{"compound": "gaseous ScCp2", "system": "name: bis(cyclopentadienyl)scandium", "method": "binary-encounter-Bethe (BEB) theory on G0W0 levels//ωB97X-D3(BJ)", "remark": "not checked against measurements", "total electron-impact ionization cross section at 50 eV [Å²]": 28.3, "total electron-impact ionization cross section at 70 eV [Å²]": 29.4, "total electron-impact ionization cross section at 100 eV [Å²]": 28.3, "total electron-impact ionization cross section at 200 eV [Å²]": 22.1, "total electron-impact ionization cross section at 500 eV [Å²]": 12.8, "total electron-impact ionization cross section at 1000 eV [Å²]": 7.76}
{"compound": "gaseous SnCp2", "system": "name: bis(cyclopentadienyl)tin", "method": "binary-encounter-Bethe (BEB) theory on G0W0 levels//ωB97X-D3(BJ)", "remark": "not checked against measurements", "total electron-impact ionization cross section at 50 eV [Å²]": 28.9, "total electron-impact ionization cross section at 70 eV [Å²]": 29.7, "total electron-impact ionization cross section at 100 eV [Å²]": 28.2, "total electron-impact ionization cross section at 200 eV [Å²]": 21.7, "total electron-impact ionization cross section at 500 eV [Å²]": 12.4, "total electron-impact ionization cross section at 1000 eV [Å²]": 7.46}
{"compound": "gaseous TeMe(OSiMe3)", "system": "name: methyl(trimethylsiloxo)tellurium", "method": "binary-encounter-Bethe (BEB) theory on Hartree-Fock orbitals with an ωB97M-V threshold", "remark": "not checked against measurements", "total electron-impact ionization cross section at 50 eV [Å²]": 19.9, "total electron-impact ionization cross section at 70 eV [Å²]": 20.8, "total electron-impact ionization cross section at 100 eV [Å²]": 20.0, "total electron-impact ionization cross section at 200 eV [Å²]": 15.5, "total electron-impact ionization cross section at 500 eV [Å²]": 8.96, "total electron-impact ionization cross section at 1000 eV [Å²]": 5.39}